wurtzite GaN with Ca on 8.33% of the cation sites and Zr on 8.33% of the cation sites, (0001) film at -2% biaxial strain, one quasi-random Ga40Ca4Zr4N48 cell, single domain
functional: r2SCAN+rVV10
remark: not checked against measurements
piezoelectric tensor element e33: 0.75 C m⁻²
piezoelectric tensor element e31: -0.62 C m⁻²
piezoelectric tensor element e15: -0.47 C m⁻²
e31,f: -0.88 C m⁻²

Sc-doped wurtzite AlN with Sc on 16.7% of cation sites, (0001) layer biaxially strained by +3%, one quasi-random Al₄₀Sc₈N₄₈ structure, one polar domain
functional: DFT-PBEsol
remark: not checked against measurements
piezoelectric tensor element e33: 3.09 C m⁻²
piezoelectric tensor element e31: -0.63 C m⁻²
piezoelectric tensor element e15: -0.11 C m⁻²
e31,f: -2.72 C m⁻²

Mg-Nb co-doped wurtzite GaN with 33.3% Mg and 16.7% Nb on the cation sites, 0 GPa, Ga₂₄Mg₁₆Nb₈N₄₈ quasirandom supercell, single configuration, one polar domain
functional: DFT-HSE06
remark: not checked against measurements
piezoelectric tensor element e33: 1.60 C m⁻²
piezoelectric tensor element e31: -0.37 C m⁻²
piezoelectric tensor element e15: -0.17 C m⁻²
e31,f: -1.12 C m⁻²

wurtzite BeO with Zn on 33.3% of the cation sites, stress-free, one quasi-random Be32Zn16O48 cell, single domain
functional: DFT-HSE06
remark: not checked against measurements
piezoelectric tensor element e33: 0.54 C m⁻²
piezoelectric tensor element e31: -0.33 C m⁻²
piezoelectric tensor element e15: -0.19 C m⁻²
e31,f: -0.51 C m⁻²

O-deficient orthorhombic Pca2_1 HfO₂ with uncompensated vacancies on 1.56% of the O sites, single-domain (001)-oriented film, -2% biaxial strain, Hf₃₂O₆₃ supercell, axis 1 along the long axis, axis 3 along the polarization referenced to fluorite
functional: r2SCAN+rVV10
remark: not checked against measurements
piezoelectric tensor element e33: -0.96 C m⁻²
piezoelectric tensor element e31: -0.90 C m⁻²
piezoelectric tensor element e32: -1.48 C m⁻²
piezoelectric tensor element e15: -0.04 C m⁻²
piezoelectric tensor element e24: 0.78 C m⁻²

wurtzite Al₀.₇₅Sc₀.₂₅N doped with Zr (6.25% of cation sites), charge-compensated by cation vacancies (2.08% of cation sites), (0001) layer biaxially strained by 0%, one quasi-random Al₃₂Sc₁₂Zr₃N₄₈ structure, one polar domain
functional: DFT (LDA)
remark: not checked against measurements
piezoelectric tensor element e33: 3.01 C m⁻²
piezoelectric tensor element e31: -0.75 C m⁻²
piezoelectric tensor element e15: -0.24 C m⁻²
e31,f: -2.76 C m⁻²

wurtzite Al0.67Sc0.33N with Ga on 8.33% of the cation sites, (0001) film at +2% biaxial strain, one quasi-random Al28Sc16Ga4N48 cell, single domain
functional: r2SCAN+rVV10
remark: not checked against measurements
piezoelectric tensor element e33: 3.22 C m⁻²
piezoelectric tensor element e31: -0.70 C m⁻²
piezoelectric tensor element e15: -0.12 C m⁻²
e31,f: -3.19 C m⁻²

polar orthorhombic (Pca2_1) Hf₀.₅Zr₀.₅O₂, La on 12.5% of cation sites, Ce on 6.25% of cation sites, compensating O vacancies on 3.12% of O sites, cell and ions relaxed to zero stress, single Hf₁₃Zr₁₃La₄Ce₂O₆₂ SQS cell, single-domain state, 1 along the long axis, 3 along P measured from the fluorite phase
functional: DFT-PBEsol
remark: not checked against measurements; the polar phase is strongly distorted
piezoelectric tensor element e33: -0.65 C m⁻²
piezoelectric tensor element e31: -0.48 C m⁻²
piezoelectric tensor element e32: -0.74 C m⁻²
piezoelectric tensor element e15: 0.15 C m⁻²
piezoelectric tensor element e24: 0.48 C m⁻²